First-principles data

Q: What does r2SCAN+rVV10 give for a C atom (in C7H5CoO2; bonded to O and Co, and to O of the surface) of reacted CoCp(CO)2 (inserted into a surface Si-O bond) on dried a-SiO2 with strained, exposed Si atoms and 1.4 free OH groups per nm² (coverage 0.69 per nm²) (remark: one small patch, and a learned potential made the glass; the surface is metastable, as it has a lower form; other products may be lower)?
A: The length of the C–O bond is 1.21 Å, the length of the C–Co bond is 1.89 Å, the bond length between adsorbate C and surface O is 1.37 Å and the vertical offset Δz from the highest non-H atom of the pre-adsorption surface is -0.7 Å.